{"compound": "K2PbSn2Se4", "space_group": "C2/m", "method": "B3PW91", "theoretical band gap [eV]": 1.5}
{"compound": "Au2Mg4Ca", "space_group": "P42/mnm", "method": "HSE06", "theoretical band gap [eV]": 0.0}